Computed values

RPBE at r2SCAN's lattice gives the Nᵢ–Ti_Hf complex in monoclinic hafnium dioxide (charge +1, C1 symmetry) a mean N–O distance (defect N to 2 O neighbours) of 1.463 Å.